Calculated properties

crystal	space group	functional	heat of formation [eV per atom]
caesium metaarsenite	#40	r2SCAN+rVV10	-1.6